[PBE0-D3(BJ)//ωB97X-D3(BJ)] H⁻ formation from gaseous ZnH(NH2) by electron-induced ion-pair dissociation, leaving Zn(NH2)⁺ (remark: not checked against measurements): thermochemical threshold Eth(0 K) = 10.76 eV
[r2SCAN-D4//ωB97X-D3(BJ)] electron-impact cracking of RhF6 gas to RhF5⁺ + F + 2e⁻ (remark: not checked against measurements): thermochemical threshold Eth(0 K) = 14.74 eV
[ωB97M-V//ωB97X-D3(BJ)] gas-phase dissociative ionization e⁻ + Ti(MeCp)Br3 → TiBr3⁺ + MeCp + 2 e⁻ (remark: not checked against measurements): thermochemical threshold Eth(0 K) = 11.97 eV
[PBE0-D3(BJ)//ωB97X-D3(BJ)] dissociative electron capture by gaseous Ru(CO)4(PF3) to form the Ru(CO)3(PF3)⁻ anion and neutral CO (remark: not checked against measurements): thermochemical threshold Eth(0 K) = -0.59 eV
[ωB97M-V//ωB97X-D3(BJ)] gas-phase DI process e⁻ + MoF5(OH) → 2e⁻ + MoF5⁺ + OH (remark: not checked against measurements): thermochemical threshold Eth(0 K) = 12.88 eV
[r2SCAN-D4//ωB97X-D3(BJ)] electron-impact cracking of SnCl2(NH2)2 gas to SnCl(NH2)2⁺ + Cl + 2e⁻ (remark: not checked against measurements): thermochemical threshold Eth(0 K) = 11.12 eV
[B2GP-PLYP-D3(BJ)//ωB97X-D3(BJ)] gas-phase electron-impact dissociative ionization SnHI3 + e⁻ → I⁺ + SnHI2 + 2e⁻ (remark: not checked against measurements): thermochemical threshold Eth(0 K) = 12.77 eV
[ωB97M-V//ωB97X-D3(BJ)] the gas-phase ion-pair formation e⁻ + InCl2(Me-amd) → InCl(Me-amd)⁺ + Cl⁻ + e⁻, Me-amd: N,N'-dimethylacetamidinato (remark: not checked against measurements): thermochemical threshold Eth(0 K) = 6.86 eV